Relaxed structures from a DFT study of Rh on Si's site at the perfect screw dislocation in Si (Fd-3m)

They can include metastable forms and reference structures, such as a clean host or a free molecule. Learned potentials proposed many of the starting structures, and made any amorphous part.

The defect in the dipole's cell (RhSi575, charge -1), relaxed in r2SCAN:
576
Lattice="20.3435 -18.8596 1.9249 19.8426 18.8596 -1.9245 0 0 15.3992" pbc="T T T"
Si 28.891 9.82 -0.969
Si 26.655 9.082 -0.751
Si 13.279 8.968 -0.683
Si 13.279 6.612 -0.621
Si 15.5 9.773 -0.551
Si 24.409 13.006 -0.582
Si 17.768 5.874 -0.459
Si 24.448 5.922 -0.545
Si 19.988 6.678 -0.451
Si 19.974 9.035 -0.496
Si 22.197 9.836 -0.541
Si 15.494 12.132 -0.519
Si 22.187 12.196 -0.489
Si 17.715 12.931 -0.447
Si 17.801 3.52 -0.315
Si 17.691 15.287 -0.317
Si 19.904 16.1 -0.297
Si 19.841 18.453 -0.05
Si 15.743 0.365 -0.018
Si 22.384 0.415 0.006
Si 39.046 0.382 0.006
Si 13.576 -0.45 0.055
Si 5.591 0.439 0.079
Si 28.805 0.59 0.115
Si 24.658 -3.483 0.428
Si 13.506 -2.809 0.363
Si 5.484 2.784 0.358
Si 34.524 3.475 0.368
Si 32.306 2.657 0.476
Si 11.32 -3.699 0.643
Si 26.869 -2.641 0.574
Si 7.716 3.508 0.61
Si 11.307 -6.018 0.715
Si 7.708 5.883 0.71
Si 30.025 6.686 0.825
Si 29.129 -9.006 0.943
Si 29.113 -6.629 0.887
Si 30.026 9.04 0.907
Si 9.054 -6.682 1.035
Si 9.916 9.023 0.983
Si 27.774 6.029 1.139
Si 9.922 6.657 1.057
Si 31.341 -5.885 1.194
Si 27.767 3.72 1.188
Si 12.153 9.768 1.196
Si 25.546 9.846 1.229
Si 31.32 -3.509 1.289
Si 25.543 12.21 1.293
Si 6.76 -2.666 1.375
Si 12.207 2.679 1.355
Si 14.41 5.845 1.35
Si 16.634 6.644 1.44
Si 23.335 6.691 1.398
Si 16.623 9.001 1.39
Si 23.321 9.051 1.366
Si 18.846 9.803 1.429
Si 14.367 12.916 1.393
Si 4.541 -3.49 1.495
Si 33.556 -2.795 1.531
Si 25.609 2.776 1.497
Si 14.429 3.487 1.497
Si 21.112 5.895 1.48
Si 18.834 12.159 1.472
Si 21.053 12.962 1.46
Si 10.288 -0.549 1.605
Si 18.93 2.733 1.643
Si 21.145 3.538 1.619
Si 21.023 15.317 1.599
Si 33.426 -0.451 1.807
Si 2.189 0.413 1.903
Si 12.408 0.355 1.888
Si 19.01 0.383 1.918
Si 35.663 0.356 1.906
Si 16.798 -0.429 1.962
Si 6.674 -0.341 2.026
Si 23.531 -0.343 1.995
Si 25.772 0.453 1.993
Si 19.151 -16.124 2.173
Si 21.363 -15.308 2.198
Si 21.316 -3.519 2.233
Si 16.838 -2.782 2.194
Si 21.344 -12.952 2.332
Si 19.098 -6.69 2.345
Si 14.624 -3.585 2.293
Si 23.536 -2.699 2.307
Si 35.642 2.701 2.25
Si 4.357 3.573 2.284
Si 14.659 -13.02 2.449
Si 16.882 -12.216 2.366
Si 23.563 -12.147 2.412
Si 16.878 -9.856 2.421
Si 23.563 -9.788 2.449
Si 19.1 -9.05 2.384
Si 14.634 -5.939 2.42
Si 21.318 -5.88 2.364
Si 25.782 -6.619 2.539
Si 10.154 -2.773 2.511
Si 31.176 3.51 2.516
Si 12.418 -9.082 2.614
Si 25.782 -8.976 2.592
Si 12.419 -6.735 2.626
Si 28.75 0.647 2.553
Si 27.954 -3.368 2.685
Si 8.813 2.867 2.658
Si 31.163 5.866 2.674
Si 27.989 -5.784 2.751
Si 8.709 0.56 2.932
Si 28.892 9.827 2.889
Si 7.933 -5.868 3.029
Si 28.94 2.898 3.012
Si 11.056 5.851 3.049
Si 32.492 -6.739 3.114
Si 26.666 6.707 3.135
Si 26.663 9.066 3.131
Si 7.945 -3.499 3.15
Si 30.204 -2.755 3.232
Si 11.061 3.484 3.186
Si 13.282 6.636 3.233
Si 13.271 9 3.169
Si 24.452 5.898 3.318
Si 15.499 9.782 3.298
Si 22.194 9.828 3.305
Si 15.488 12.139 3.328
Si 24.406 12.995 3.257
Si 34.692 -3.586 3.444
Si 24.491 3.535 3.434
Si 17.76 5.866 3.388
Si 19.982 6.67 3.393
Si 19.971 9.027 3.351
Si 22.185 12.187 3.357
Si 17.709 12.939 3.403
Si 36.909 -2.786 3.546
Si 3.39 -2.721 3.478
Si 15.571 2.698 3.478
Si 17.789 3.509 3.527
Si 17.683 15.296 3.533
Si 22.269 2.752 3.562
Si 19.897 16.104 3.557
Si 3.237 -0.38 3.816
Rh 27.053 -0.436 3.753
Si 36.853 -0.432 3.773
Si 15.617 0.356 3.835
Si 22.339 0.401 3.848
Si 32.371 0.352 3.834
Si 39.065 0.38 3.828
Si 19.823 18.455 3.82
Si 13.388 -0.458 3.935
Si 20.137 -0.403 3.864
Si 5.404 0.435 3.897
Si 22.49 -16.096 4.097
Si 18.019 -15.35 4.13
Si 17.959 -3.567 4.134
Si 20.171 -2.755 4.119
Si 30.187 -0.524 4.089
Si 13.492 -2.803 4.212
Si 5.471 2.793 4.21
Si 34.501 3.478 4.235
Si 18 -12.993 4.271
Si 24.684 -12.933 4.338
Si 20.22 -12.186 4.266
Si 20.214 -9.829 4.311
Si 15.758 -6.722 4.333
Si 22.428 -6.67 4.316
Si 17.976 -5.921 4.263
Si 24.634 -3.518 4.302
Si 13.546 -12.23 4.421
Si 15.76 -9.078 4.362
Si 22.434 -9.027 4.36
Si 24.647 -5.872 4.428
Si 32.273 2.681 4.367
Si 26.907 -12.15 4.513
Si 13.543 -9.88 4.493
Si 26.906 -9.795 4.531
Si 11.259 -3.525 4.458
Si 7.656 3.684 4.497
Si 11.265 -5.9 4.552
Si 26.793 -2.614 4.563
Si 7.668 6.003 4.575
Si 29.125 -6.67 4.713
Si 30.012 6.638 4.668
Si 29.131 -9.032 4.776
Si 9.923 9.029 4.832
Si 30.014 9.004 4.752
Si 9.049 -6.67 4.895
Si 9.92 6.669 4.901
Si 31.381 -6.011 5.024
Si 27.8 5.841 5.002
Si 31.384 -3.691 5.087
Si 27.81 3.453 5.071
Si 12.154 9.779 5.072
Si 25.531 9.866 5.074
Si 25.529 12.221 5.146
Si 6.77 -2.698 5.195
Si 12.216 2.65 5.231
Si 14.409 5.833 5.196
Si 23.326 6.688 5.241
Si 16.623 8.999 5.237
Si 23.316 9.049 5.214
Si 14.371 12.916 5.25
Si 4.547 -3.507 5.332
Si 25.619 2.607 5.307
Si 14.437 3.469 5.349
Si 21.104 5.896 5.326
Si 16.633 6.639 5.289
Si 18.847 9.802 5.276
Si 18.837 12.16 5.316
Si 21.059 12.966 5.305
Si 33.57 -2.809 5.371
Si 21.034 15.324 5.443
Si 25.756 0.192 5.548
Si 8.691 0.53 5.455
Si 18.918 2.732 5.485
Si 21.133 3.54 5.457
Si 6.57 -0.374 5.731
Si 33.597 -0.447 5.651
Si 18.989 0.38 5.734
Si 35.779 0.357 5.744
Si 16.793 -0.434 5.763
Si 23.48 -0.408 5.793
Si 2.188 0.411 5.8
Si 12.305 0.324 5.88
Si 19.156 -16.129 6.016
Si 21.369 -15.32 6.043
Si 16.828 -2.785 6.033
Si 14.616 -3.594 6.138
Si 21.269 -3.55 6.087
Si 35.662 2.698 6.09
Si 4.354 3.57 6.14
Si 21.347 -12.964 6.18
Si 16.874 -12.22 6.22
Si 19.091 -9.059 6.237
Si 19.083 -6.704 6.2
Si 21.299 -5.902 6.217
Si 23.475 -2.747 6.152
Si 14.651 -13.022 6.312
Si 23.566 -12.162 6.262
Si 16.871 -9.862 6.274
Si 23.558 -9.808 6.299
Si 14.629 -5.949 6.261
Si 12.403 -9.094 6.437
Si 25.784 -9.031 6.439
Si 12.405 -6.735 6.428
Si 25.776 -6.674 6.386
Si 8.822 2.753 6.364
Si 31.107 3.476 6.413
Si 27.98 -3.562 6.475
Si 10.163 -2.883 6.505
Si 31.127 5.844 6.537
Si 28.004 -5.91 6.598
Si 30.304 -0.579 6.64
Si 28.886 9.807 6.73
Si 10.27 -0.577 6.783
Si 7.915 -5.865 6.887
Si 30.226 -2.89 6.931
Si 11.041 5.846 6.893
Si 26.655 6.7 6.926
Si 26.654 9.054 6.947
Si 32.492 -6.726 7.006
Si 7.914 -3.499 7.029
Si 28.899 2.736 7.041
Si 11.031 3.478 7.009
Si 13.28 8.966 7.014
Si 24.455 5.862 7.132
Si 13.279 6.61 7.078
Si 15.5 9.773 7.147
Si 24.408 13.007 7.116
Si 24.487 3.484 7.23
Si 17.765 5.874 7.239
Si 19.986 6.676 7.243
Si 19.972 9.034 7.202
Si 22.196 9.835 7.153
Si 15.495 12.132 7.177
Si 22.186 12.196 7.208
Si 34.694 -3.588 7.294
Si 3.409 -2.722 7.319
Si 15.585 2.706 7.336
Si 17.716 12.932 7.251
Si 36.906 -2.785 7.404
Si 22.254 2.742 7.393
Si 17.797 3.519 7.379
Si 17.692 15.288 7.379
Si 19.905 16.101 7.401
Si 32.355 0.316 7.541
Si 22.295 0.391 7.65
Si 19.839 18.454 7.641
Si 3.366 -0.379 7.673
Si 20.086 -0.411 7.698
Si 26.625 -0.414 7.709
Si 36.848 -0.434 7.656
Si 15.742 0.363 7.675
Si 39.044 0.382 7.694
Si 13.575 -0.451 7.752
Si 5.592 0.439 7.779
Si 22.484 -16.095 7.957
Si 18.031 -15.345 7.974
Si 17.935 -3.568 7.985
Si 20.144 -2.761 7.97
Si 28.739 0.518 7.978
Si 18.006 -12.991 8.118
Si 20.225 -12.185 8.112
Si 17.959 -5.925 8.114
Si 24.639 -3.519 8.127
Si 13.504 -2.811 8.062
Si 5.484 2.783 8.058
Si 34.514 3.465 8.073
Si 24.686 -12.935 8.199
Si 20.217 -9.83 8.16
Si 15.745 -9.086 8.213
Si 22.437 -9.027 8.208
Si 15.741 -6.728 8.186
Si 22.43 -6.672 8.164
Si 32.294 2.643 8.186
Si 13.517 -12.235 8.276
Si 13.518 -9.87 8.342
Si 24.652 -5.874 8.267
Si 11.318 -3.704 8.342
Si 26.865 -2.717 8.302
Si 7.717 3.505 8.312
Si 26.902 -12.137 8.414
Si 26.905 -9.788 8.413
Si 11.304 -6.023 8.414
Si 7.709 5.879 8.412
Si 30.009 6.666 8.528
Si 29.144 -9.052 8.641
Si 29.143 -6.695 8.576
Si 30.018 9.025 8.608
Si 9.051 -6.692 8.735
Si 9.924 9.008 8.691
Si 27.759 5.994 8.846
Si 9.926 6.646 8.762
Si 31.354 -5.905 8.889
Si 27.745 3.672 8.907
Si 12.159 9.76 8.897
Si 25.544 9.843 8.918
Si 31.342 -3.528 8.968
Si 25.542 12.208 8.987
Si 6.76 -2.666 9.075
Si 12.208 2.681 9.057
Si 14.41 5.845 9.051
Si 16.635 6.644 9.14
Si 23.337 6.674 9.071
Si 16.622 9.001 9.09
Si 23.323 9.04 9.052
Si 18.845 9.802 9.128
Si 14.374 12.913 9.093
Si 4.54 -3.489 9.194
Si 33.573 -2.803 9.223
Si 25.565 2.769 9.204
Si 14.431 3.486 9.198
Si 21.11 5.891 9.172
Si 18.832 12.159 9.171
Si 21.052 12.963 9.157
Si 10.291 -0.549 9.307
Si 18.923 2.731 9.337
Si 21.139 3.535 9.304
Si 21.021 15.318 9.299
Si 33.466 -0.456 9.481
Si 23.334 -0.391 9.642
Si 2.188 0.414 9.599
Si 12.412 0.356 9.59
Si 18.99 0.381 9.613
Si 25.5 0.414 9.55
Si 35.691 0.357 9.591
Si 16.784 -0.432 9.662
Si 6.674 -0.341 9.726
Si 19.151 -16.125 9.869
Si 21.363 -15.309 9.896
Si 21.275 -3.544 9.927
Si 16.828 -2.785 9.897
Si 35.652 2.702 9.946
Si 21.343 -12.954 10.031
Si 19.084 -6.704 10.046
Si 14.617 -3.589 9.995
Si 23.486 -2.733 9.982
Si 4.358 3.573 9.984
Si 16.875 -12.224 10.066
Si 23.562 -12.152 10.111
Si 16.87 -9.865 10.121
Si 23.562 -9.795 10.149
Si 19.091 -9.06 10.084
Si 14.628 -5.945 10.121
Si 21.302 -5.898 10.063
Si 14.651 -13.03 10.151
Si 25.786 -6.635 10.236
Si 10.155 -2.774 10.211
Si 31.151 3.482 10.229
Si 12.409 -9.092 10.315
Si 25.782 -8.989 10.292
Si 12.414 -6.744 10.327
Si 28.035 -3.509 10.326
Si 28.024 -5.875 10.434
Si 8.814 2.866 10.359
Si 31.149 5.847 10.377
Si 28.796 0.555 10.491
Si 8.71 0.559 10.632
Si 28.891 9.83 10.587
Si 7.932 -5.87 10.726
Si 28.904 2.865 10.746
Si 32.502 -6.747 10.813
Si 7.945 -3.5 10.849
Si 11.057 5.852 10.757
Si 26.657 6.723 10.825
Si 26.659 9.077 10.824
Si 30.251 -2.785 10.92
Si 11.062 3.484 10.891
Si 13.284 6.636 10.936
Si 13.273 8.999 10.874
Si 24.439 5.924 11.008
Si 19.972 9.026 11.049
Si 15.5 9.781 11.001
Si 22.196 9.823 10.996
Si 15.488 12.139 11.033
Si 24.405 12.995 10.953
Si 34.703 -3.59 11.142
Si 24.457 3.571 11.125
Si 17.763 5.865 11.088
Si 19.986 6.668 11.091
Si 22.186 12.184 11.051
Si 17.709 12.939 11.106
Si 36.917 -2.787 11.245
Si 3.388 -2.72 11.177
Si 15.574 2.698 11.18
Si 17.794 3.508 11.229
Si 17.682 15.296 11.238
Si 22.248 2.762 11.258
Si 19.896 16.104 11.259
Si 26.771 -0.345 11.418
Si 3.233 -0.379 11.515
Si 36.869 -0.433 11.467
Si 15.623 0.357 11.545
Si 22.289 0.413 11.549
Si 32.506 0.359 11.528
Si 39.076 0.382 11.524
Si 19.82 18.455 11.525
Si 13.393 -0.456 11.64
Si 20.103 -0.403 11.571
Si 5.401 0.435 11.597
Si 22.491 -16.096 11.795
Si 18.027 -15.347 11.828
Si 17.953 -3.569 11.836
Si 20.164 -2.755 11.822
Si 30.393 -0.556 11.791
Si 13.493 -2.801 11.915
Si 5.47 2.794 11.91
Si 34.521 3.489 11.932
Si 18.004 -12.99 11.97
Si 24.685 -12.933 12.039
Si 20.224 -12.181 11.966
Si 20.219 -9.823 12.011
Si 15.754 -6.726 12.034
Si 22.437 -6.658 12.012
Si 17.972 -5.924 11.964
Si 24.637 -3.487 11.969
Si 13.536 -12.242 12.122
Si 15.755 -9.083 12.062
Si 22.441 -9.017 12.058
Si 24.66 -5.85 12.116
Si 26.857 -2.665 12.097
Si 32.301 2.685 12.06
Si 26.908 -12.151 12.214
Si 13.537 -9.889 12.193
Si 26.908 -9.796 12.234
Si 11.26 -3.524 12.159
Si 7.656 3.684 12.198
Si 11.265 -5.899 12.251
Si 7.668 6.004 12.277
Si 29.141 -6.686 12.422
Si 30.02 6.66 12.367
Si 29.137 -9.044 12.484
Si 9.918 9.039 12.546
Si 30.02 9.022 12.45
Si 9.049 -6.667 12.593
Si 9.917 6.676 12.609
Si 31.395 -6.021 12.726
Si 27.799 5.906 12.699
Si 31.405 -3.701 12.797
Si 27.803 3.542 12.769
Si 12.152 9.782 12.777
Si 25.529 9.875 12.771
Si 25.528 12.227 12.843
Si 6.769 -2.698 12.894
Si 12.218 2.649 12.934
Si 14.411 5.833 12.898
Si 23.321 6.704 12.943
Si 16.625 8.999 12.938
Si 23.313 9.061 12.912
Si 4.546 -3.506 13.03
Si 25.582 2.791 13.049
Si 21.104 5.9 13.029
Si 16.636 6.639 12.99
Si 18.85 9.801 12.976
Si 18.838 12.159 13.017
Si 14.369 12.918 12.956
Si 21.061 12.962 13.004
Si 33.59 -2.81 13.073
Si 14.439 3.47 13.051
Si 21.034 15.321 13.144
Si 8.689 0.53 13.154
Si 18.923 2.734 13.191
Si 21.136 3.544 13.168
Si 25.687 0.45 13.349
Si 6.568 -0.374 13.43
Si 33.665 -0.449 13.368
Si 16.806 -0.43 13.478
Si 23.471 -0.365 13.475
Si 2.187 0.412 13.502
Si 19.006 0.384 13.463
Si 35.828 0.361 13.452
Si 12.306 0.325 13.583
Si 19.162 -16.127 13.715
Si 21.374 -15.315 13.743
Si 16.835 -2.781 13.74
Si 14.622 -3.589 13.84
Si 21.297 -3.525 13.78
Si 23.513 -2.708 13.841
Si 35.675 2.703 13.789
Si 4.354 3.573 13.84
Si 21.352 -12.958 13.879
Si 16.883 -12.21 13.918
Si 19.099 -9.047 13.936
Si 19.096 -6.69 13.899
Si 21.315 -5.882 13.914
Si 14.662 -13.012 14.011
Si 23.57 -12.154 13.961
Si 16.878 -9.852 13.973
Si 23.564 -9.796 13.998
Si 14.633 -5.944 13.962
Si 12.408 -9.084 14.136
Si 25.79 -9.011 14.135
Si 12.41 -6.727 14.128
Si 25.784 -6.648 14.08
Si 27.995 -3.487 14.146
Si 8.822 2.753 14.064
Si 31.135 3.503 14.094
Si 10.163 -2.881 14.204
Si 31.144 5.867 14.231
Si 28.006 -5.855 14.272
Si 30.38 -0.573 14.281
Si 10.269 -0.577 14.482
Si 7.915 -5.861 14.586
Si 30.246 -2.871 14.63
Si 11.04 5.847 14.594
Si 26.655 6.739 14.632
Si 32.488 -6.722 14.718
Si 7.914 -3.497 14.728
Si 28.919 2.811 14.692
Si 11.03 3.478 14.709
Si 34.691 -3.587 15.006
Si 3.409 -2.724 15.018
Si 15.589 2.706 15.038
Si 24.478 3.569 14.984
Si 36.904 -2.784 15.11
Si 22.268 2.761 15.109
Si 32.392 0.327 15.233
Si 3.365 -0.379 15.374
Si 20.151 -0.393 15.422
Si 36.852 -0.434 15.379
Si 26.674 -0.32 15.391
Si 22.484 -16.093 15.658
Si 18.041 -15.338 15.673
Si 17.961 -3.555 15.685
Si 20.178 -2.746 15.675
Si 18.014 -12.983 15.817
Si 20.231 -12.176 15.811
Si 17.973 -5.913 15.813
Si 24.687 -12.93 15.898
Si 20.225 -9.82 15.859
Si 15.756 -9.074 15.912
Si 22.445 -9.012 15.906
Si 15.752 -6.717 15.884
Si 22.443 -6.654 15.862
Si 13.531 -12.218 15.973
Si 13.528 -9.856 16.04
Si 24.664 -5.845 15.963
Si 26.902 -12.127 16.112
Si 26.903 -9.775 16.111
